Computed values

crystal & space group & case & method & remark & result \\
\hline
hexagonal Co$_2$Ga$_4$Zr$_3$ & P$\bar{6}$ & neutral Ga on the Co site (Ga$_{Co}$) (next to 3 Ga and 6 Zr), cell size N$_{atoms}$ = 27 & r²SCAN+rVV10 & - & density of states N(E) averaged over approximately E$_F$ ± 0.4 eV 0.386 states/eV per atom \\
cubic Al$_2$Ni$_6$Y$_3$ & Im$\bar{3}$m & Zr atom occupying an Y lattice site (Zr$_{Y}$), site fraction 1/12 & DFT-PBEsol & - & density of states N(E) averaged over approximately E$_F$ ± 0.4 eV 0.685 states/eV per atom \\
cubic OSc$_6$Y$_2$ & Fm$\bar{3}$m & Hf atom occupying an Y lattice site (Hf$_{Y}$), site fraction 1/8 & r²SCAN+D3(BJ) & - & density of states N(E) averaged over approximately E$_F$ ± 0.4 eV 1.386 states/eV per atom \\
Fe3SnC & Pm-3m & - & DFT-PBEsol & - & density of states N(E) averaged over approximately E$_F$ ± 0.4 eV 1.121 states/eV per atom \\
hexagonal AlGa$_2$N$_2$P & P6$_3$mc & Hg atom occupying a Ga lattice site (Hg$_{Ga}$) (3-fold site), with 25% mercury & DFT (r2SCAN) & - & density of states N(E) averaged over approximately E$_F$ ± 0.4 eV 0.169 states/eV per atom \\
rhombohedral FeGaMnRu & R3m & - & DFT (r2SCAN) & - & density of states N(E) averaged over approximately E$_F$ ± 0.4 eV 0.782 states/eV per atom; maximum local spin moment 3.252 μB \\
tetragonal BiIn$_2$Mg & P4/mmm & - & HSEsol & doubtful & density of states N(E) averaged over approximately E$_F$ ± 0.4 eV 0.388 states/eV per atom \\
orthorhombic Pd$_3$Se$_2$ & Cmcm & S atom occupying a Se lattice site (S$_{Se}$) (8-fold site), site fraction 1/12 & HISS & - & density of states N(E) averaged over approximately E$_F$ ± 0.4 eV 0.429 states/eV per atom \\
Y4GaTeSe2 & P2/m & - & r²SCAN-L & - & density of states N(E) averaged over approximately E$_F$ ± 0.4 eV 0.372 states/eV per atom \\
hexagonal NbV$_2$ & P6$_3$/mmc & Hf atom occupying a vanadium lattice site (Hf$_{V}$) (6-fold site), site fraction 1/24 & DFT (r2SCAN) & - & density of states N(E) averaged over approximately E$_F$ ± 0.4 eV 1.030 states/eV per atom \\
Zr2Cu2P3 & P-1 & neutral P interstitial, 28-atom cell & DFT (r2SCAN) & - & density of states N(E) averaged over approximately E$_F$ ± 0.4 eV 0.325 states/eV per atom \\
SrRuAgP & P4/nmm & - & r²SCAN-L & - & density of states N(E) averaged over approximately E$_F$ ± 0.4 eV 0.400 states/eV per atom \\
tetragonal Al$_2$Pd$_5$Pt & I4/mmm & - & WC & - & density of states N(E) averaged over approximately E$_F$ ± 0.4 eV 0.716 states/eV per atom \\
triclinic Ag$_2$Au$_{10}$La & P$\bar{1}$ & Pb atom occupying an Ag lattice site (Pb$_{Ag}$), site fraction 1/4 & WC & - & density of states N(E) averaged over approximately E$_F$ ± 0.4 eV 0.344 states/eV per atom \\
tetragonal FeGe$_2$RuSr & I$\bar{4}$m2 & - & WC & - & density of states N(E) averaged over approximately E$_F$ ± 0.4 eV 0.740 states/eV per atom; degree of spin polarisation around E$_F$ -46.06 %; maximum local spin moment 1.643 μB \\
orthorhombic Au$_2$BaSn$_2$Sr & Imm2 & - & DFT (r2SCAN) & - & density of states N(E) averaged over approximately E$_F$ ± 0.4 eV 0.742 states/eV per atom \\
hexagonal CSiTa$_2$ & P6$_3$/mmc & - & DFT (r2SCAN) & - & density of states N(E) averaged over approximately E$_F$ ± 0.4 eV 0.314 states/eV per atom \\
hexagonal Ba$_2$GeSnZn$_2$ & P$\bar{6}$m2 & Bi atom occupying a Sn lattice site (Bi$_{Sn}$), site fraction 1/4 & DFT-PBEsol & - & density of states N(E) averaged over approximately E$_F$ ± 0.4 eV 0.423 states/eV per atom \\
trigonal S$_3$Sc$_2$Y & P$\bar{3}$m1 & neutral Y vacancy defect (Vac$_{Y}$), cell size N$_{atoms}$ = 24 & DFT-PBEsol & - & density of states N(E) averaged over approximately E$_F$ ± 0.4 eV 0.426 states/eV per atom \\
tetragonal Ca$_2$NSbZn & P4/mmm & neutral N vacancy defect (Vac$_{N}$), cell size N$_{atoms}$ = 30 & DFT-PBEsol & - & density of states N(E) averaged over approximately E$_F$ ± 0.4 eV 0.160 states/eV per atom \\
A15 PtTa$_3$ & - & neutral interstitial O atom (O$_{i}$), cell size N$_{atoms}$ = 32 & DFT (r2SCAN) & - & density of states N(E) averaged over approximately E$_F$ ± 0.4 eV 0.811 states/eV per atom \\
Y6FeIn2 & P-62m & neutral Y vacancy (14-fold site), 27-atom cell & DFT-PBEsol & - & density of states N(E) averaged over approximately E$_F$ ± 0.4 eV 1.206 states/eV per atom; degree of spin polarisation around E$_F$ -4.34 %; total spin moment per cell 0.721 μB; maximum local spin moment 1.754 μB \\
orthorhombic In$_4$NiSr & Cmcm & - & SOGGA & - & density of states N(E) averaged over approximately E$_F$ ± 0.4 eV 0.421 states/eV per atom \\
Ta4Nb5 & P-3m1 & Hf substituting for Ta (next to 8 Nb), 1 in 16 & hybrid DFT (HSE06) & - & density of states N(E) averaged over approximately E$_F$ ± 0.4 eV 1.159 states/eV per atom \\
rhombohedral Hf$_3$N$_7$Nb$_2$Zr$_2$ & R3m & Bi atom occupying a Nb lattice site (Bi$_{Nb}$) (site 2 of 2), with 16.7% bismuth & DFT-PBEsol & - & density of states N(E) averaged over approximately E$_F$ ± 0.4 eV 0.329 states/eV per atom \\
trigonal discandium carbide & P$\bar{3}$m1 & La atom occupying a Sc lattice site (La$_{Sc}$), site fraction 1/18 & DFT (LDA) & - & density of states N(E) averaged over approximately E$_F$ ± 0.4 eV 0.879 states/eV per atom \\
hexagonal Ni$_2$ScSi & P6$_3$/mmc & neutral Ni vacancy defect (Vac$_{Ni}$), cell size N$_{atoms}$ = 32 & r²SCAN+rVV10 & - & density of states N(E) averaged over approximately E$_F$ ± 0.4 eV 0.502 states/eV per atom \\
hexagonal Ag$_6$SbSn & P$\bar{6}$m2 & - & DFT-PBEsol & - & density of states N(E) averaged over approximately E$_F$ ± 0.4 eV 0.278 states/eV per atom; VRH shear modulus G 24.93 GPa; Young's modulus E in the Hill approximation 69.06 GPa; maximum zone-centre vibrational frequency of the computational cell 158.7 cm-1; Poisson's ratio (Voigt–Reuss–Hill average) 0.385; longitudinal wave velocity of the polycrystalline aggregate 3.647 km s⁻¹ \\
rhombohedral La$_3$P$_2$ & R$\bar{3}$m & - & r²SCAN+SOC & - & density of states N(E) averaged over approximately E$_F$ ± 0.4 eV 0.864 states/eV per atom \\
triclinic Au$_2$B$_6$Ni$_{10}$Sr & P1 & dopants far apart & BLYP & - & density of states N(E) averaged over approximately E$_F$ ± 0.4 eV 0.450 states/eV per atom \\
In4Sb3Se & I-42m & Bi substituting for Sb (site 2 of 2), 1 in 12 & MS-PBEl & - & density of states N(E) averaged over approximately E$_F$ ± 0.4 eV 0.288 states/eV per atom \\
HfTiMoCu & P4mm & neutral Mo vacancy, 32-atom cell & r²SCAN+SOC & - & density of states N(E) averaged over approximately E$_F$ ± 0.4 eV 0.921 states/eV per atom \\